We ran r²SCAN on a single titanium impurity atom in Cu3Ti-type Cu3Sn (remark: it replaces Cu; with a chemical potential of 0.0 eV for the replaced atom) and found that its heat of solution from its element is -0.03 eV.

When a single scandium impurity atom in CaIr3Si7 in R-3c, No. 167 is calculated with r²SCAN (remark: it replaces Ca; with a chemical potential of -2.0 eV for the replaced atom), the heat of solution from its element is -2.79 eV.

We ran r²SCAN+rVV10 on a dilute Ta solute in hexagonal Sb2Te in P-3m1 (remark: it replaces Sb; with a chemical potential of 0.0 eV for the replaced atom) and found that its heat of solution from its element is 0.47 eV.

We ran r²SCAN on a dilute P solute in V5Si3 in P63/mcm (remark: it replaces Si; with a chemical potential of -0.92 eV for the replaced atom) and found that its heat of solution from its element is -1.72 eV.

When a dilute Si solute in ScPd2Ga in Fm-3m is calculated with r²SCAN (remark: it replaces Ga; with a chemical potential of -0.79 eV for the replaced atom), the heat of solution from its element is -0.53 eV.

We ran r²SCAN on a dilute Se solute in Hf2AlSi2 in Immm (remark: it replaces Si; with a chemical potential of 0.0 eV for the replaced atom) and found that its heat of solution from its element is 1.46 eV.

When a single gold impurity atom in Ni3N in P6322, No. 182 is calculated with r²SCAN (remark: it replaces Ni; with a chemical potential of 0.0 eV for the replaced atom), the heat of solution from its element is 1.75 eV.

We ran r²SCAN on a single silicon impurity atom in Ti3InN in Pm-3m, No. 221 (remark: it replaces In; with a chemical potential of -0.47 eV for the replaced atom) and found that its heat of solution from its element is -0.78 eV.

When a dilute substitutional nitrogen atom in 3R graphite (C) is calculated with r²SCAN+rVV10, the heat of solution from its element is 0.86 eV, the heat of solution at saturation is 0.86 eV, the change of volume is -1.8 Å³ per solute atom and the strongest binding with a neighbouring vacancy is 3.04 eV.

When a single copper impurity atom in kagome Fe3Sn2 is calculated with r²SCAN (remark: it replaces Fe; with a chemical potential of 0.0 eV for the replaced atom), the heat of solution from its element is 0.13 eV.

When a single copper impurity atom in SrPd2Sb2 in P4/nmm, No. 129 is calculated with r²SCAN (remark: it replaces Pd; with a chemical potential of -0.84 eV for the replaced atom), the heat of solution from its element is -0.05 eV.

When a single aluminum impurity atom in Cr2GaC in P63/mmc, No. 194 is calculated with r²SCAN (remark: it replaces Ga; with a chemical potential of -0.42 eV for the replaced atom), the heat of solution from its element is -0.35 eV.

We ran r²SCAN on a single silicon impurity atom in post-perovskite CaIrO3 (remark: it replaces Ir; with a chemical potential of -0.12 eV for the replaced atom) and found that its heat of solution from its element is -5.39 eV.

We ran r²SCAN on a single vanadium impurity atom in ordered Hf0.125Ti0.875N in Fm-3m, No. 225 (remark: it replaces Hf; with a chemical potential of -2.08 eV for the replaced atom) and found that its heat of solution from its element is -1.12 eV.

When a single molybdenum impurity atom in IrPdB in Fdd2, No. 43 is calculated with r²SCAN (remark: it replaces Pd; with a chemical potential of -0.4 eV for the replaced atom), the heat of solution from its element is 0.18 eV.

When a single manganese impurity atom in Ti3AlC4 in Pm-3m, No. 221 is calculated with r²SCAN (remark: it replaces Al; with a chemical potential of -0.39 eV for the replaced atom), the heat of solution from its element is -1.47 eV.

When a single copper impurity atom in α-WB is calculated with r²SCAN (remark: it replaces W; with a chemical potential of -0.41 eV for the replaced atom), the heat of solution from its element is 1.22 eV.

When a single copper impurity atom in SrIn4 in I4/mmm, No. 139 is calculated with r²SCAN (remark: it replaces In; with a chemical potential of -0.09 eV for the replaced atom), the heat of solution from its element is -0.04 eV.

We ran r²SCAN on a single tungsten impurity atom in TaAs in I41md, No. 109 (remark: it replaces Ta; with a chemical potential of -0.93 eV for the replaced atom) and found that its heat of solution from its element is 0.65 eV.

We ran r²SCAN on a single aluminum impurity atom in Hf2Ga in I4/mcm, No. 140 (remark: it replaces Ga; with a chemical potential of -1.4 eV for the replaced atom) and found that its heat of solution from its element is -0.93 eV.

When a dilute oxygen substitutional on boron in Ru4Al3B2 in P4/mmm, No. 123 is calculated with r²SCAN (remark: with a chemical potential of -0.75 eV for the replaced atom), the heat of solution from its element is 0.25 eV.

We ran r²SCAN on a dilute Si solute in Zr4BN3 in Pm-3m (remark: it replaces N; with a chemical potential of -3.56 eV for the replaced atom) and found that its heat of solution from its element is 1.51 eV.

We ran r²SCAN on a single phosphorus impurity atom in ordered TiGe1.5Si0.5 in Pmma, No. 51 (remark: it replaces Si; with a chemical potential of -0.27 eV for the replaced atom) and found that its heat of solution from its element is -0.23 eV.

We ran r²SCAN on a single copper impurity atom in L12 Ni3Pt (remark: it replaces Ni; with a chemical potential of -0.05 eV for the replaced atom) and found that its heat of solution from its element is 0.00 eV.

When a dilute Mn solute in Zr5Pb3S in P63/mcm is calculated with r²SCAN (remark: it replaces S; with a chemical potential of -3.92 eV for the replaced atom), the heat of solution from its element is 0.16 eV.

We ran r²SCAN on a dilute Ta solute on Y's site in YB4 in P4/mbm (remark: with a chemical potential of -3.23 eV for the replaced atom) and found that its heat of solution from its element is 0.82 eV.

We ran r²SCAN on a single bismuth impurity atom in 3C-SrIrO3 (remark: it replaces Sr; with a chemical potential of -4.9 eV for the replaced atom) and found that its heat of solution from its element is -0.58 eV.

When a single silicon impurity atom in Sr3Ir4Ga4 in I-43m, No. 217 is calculated with r²SCAN (remark: it replaces Ga; with a chemical potential of -1.1 eV for the replaced atom), the heat of solution from its element is -1.77 eV.

We ran r²SCAN on a single arsenic impurity atom in Co2Si in Pnma, No. 62 (remark: it replaces Si; with a chemical potential of -0.96 eV for the replaced atom) and found that its heat of solution from its element is 0.14 eV.

When a single barium impurity atom in D019 Mn3Ge is calculated with r²SCAN (remark: it replaces Mn; with a chemical potential of -0.05 eV for the replaced atom), the heat of solution from its element is 4.34 eV.

When a single nickel impurity atom in B2 RuAl in Pm-3m, No. 221 is calculated with r²SCAN (remark: it replaces Ru; with a chemical potential of -0.44 eV for the replaced atom), the heat of solution from its element is -0.72 eV.

We ran r²SCAN on a single tantalum impurity atom in Zr2Ga3 in Fdd2, No. 43 (remark: it replaces Zr; with a chemical potential of -1.01 eV for the replaced atom) and found that its heat of solution from its element is 0.08 eV.